Calculated properties

Calculations on a neutral S vacancy in kesterite ZnAg2GeS4 (S-rich) with r²SCAN yield a defect formation energy without geometry optimisation of 3.07 eV and a change in total magnetic moment of 0.0 Bohr magnetons. Calculations on the neutral V<sub>Rh</sub> defect in Cr3Si-type Nb<sub>3</sub>Rh (Rh-rich) with r²SCAN yield a defect formation energy without geometry optimisation of 4.74 eV and a change in total magnetic moment of 0.0 Bohr magnetons. Calculations on a neutral Ta vacancy in rutile TaO2 (space group P42/mnm) (Ta-rich) with r²SCAN (remark: Another defect let the crystal relax to a form that is 11 meV per atom lower, so the crystal is unstable at 0 K, and these numbers are for the undistorted form) yield a defect formation energy without geometry optimisation of 4.41 eV and a change in total magnetic moment of 0.0 Bohr magnetons. Calculations on the neutral V<sub>Fe</sub> defect in Ba<sub>6</sub>Fe<sub>25</sub>S<sub>27</sub> (space group #115) (Wyck. 8l, x/a = 0.38, y/b = 0.38, z/c = 0.62, Fe-rich chemical potential limit) with r²SCAN yield a defect formation energy without geometry optimisation of 0.03 eV and a change in total magnetic moment of -2 Bohr magnetons. With r²SCAN+rVV10, we obtain for a neutral Te vacancy in Sc4GeTe4 (space group C2/m) (site 4i at 0.4 0 0.6, Te-rich) a defect formation energy without geometry optimisation of 3.55 eV and a change in total magnetic moment of 0.0 Bohr magnetons. Calculations on a neutral As vacancy in As2Se3 (space group C2/m) (site 4i at 0.12 0 0.43, As-rich) with r²SCAN+rVV10 yield a defect formation energy without geometry optimisation of 2.71 eV. Calculations on a neutral Ga vacancy in Sr3GaN3 (space group P63/m) (Ga-rich) with r²SCAN yield a defect formation energy without geometry optimisation of 5.99 eV and a change in total magnetic moment of 2.9 Bohr magnetons. Calculations on the neutral V<sub>O</sub> defect in CaZn<sub>2</sub>Si<sub>2</sub>O<sub>7</sub>·H<sub>2</sub>O (space group #41) (4a site (0, 0, 0.27), O-rich conditions) with r²SCAN yield a defect formation energy without geometry optimisation of 6.47 eV and a change in total magnetic moment of 0.0 Bohr magnetons. With r²SCAN, we obtain for a neutral N vacancy in CaGaN (space group P4/nmm) (N-rich) a defect formation energy without geometry optimisation of 1.89 eV. With r²SCAN+rVV10, we obtain for the neutral V<sub>Zn</sub> defect in ordered Cd<sub>0.25</sub>Zn<sub>0.75</sub>Se (space group #115) (2f site (0.5, 0.5, 0.26), under Zn-rich conditions) a defect formation energy without geometry optimisation of 3.90 eV and a change in total magnetic moment of 0.0 Bohr magnetons. With r²SCAN, we obtain for the neutral V<sub>Ti</sub> defect in Ti<sub>3</sub>B<sub>4</sub> (space group #71) (4j, frac. coords. 0.5 0 0.19, μ_Ti at the Ti-rich limit) a defect formation energy without geometry optimisation of 5.30 eV and a change in total magnetic moment of 0.0 Bohr magnetons. Calculations on the neutral V<sub>Te</sub> defect in La<sub>8</sub>PTe<sub>4</sub>S<sub>3</sub> (space group #166) (3b site (0, 0, 0.5), under Te-rich conditions) with r²SCAN+rVV10 yield a defect formation energy without geometry optimisation of 4.37 eV. With r²SCAN, we obtain for the neutral V<sub>Cu</sub> defect in LaMgCu<sub>2</sub> (space group #194) (Cu-rich) a defect formation energy without geometry optimisation of 0.58 eV. With r²SCAN+rVV10, we obtain for the neutral V<sub>Zn</sub> defect in chalcopyrite ZnSnAs<sub>2</sub> (Zn-rich) a defect formation energy without geometry optimisation of 2.72 eV and a change in total magnetic moment of 0.0 Bohr magnetons. Calculations on a neutral Hf vacancy in HfZrAu2 (space group P4mm) (Hf-rich) with r²SCAN yield a defect formation energy without geometry optimisation of 3.53 eV. With r²SCAN+rVV10, we obtain for a neutral Se vacancy in Zn2TeSe (space group Cm) (site 2a at 0.18 0 0.05, Se-rich) a defect formation energy without geometry optimisation of 4.61 eV and a change in total magnetic moment of 0.0 Bohr magnetons.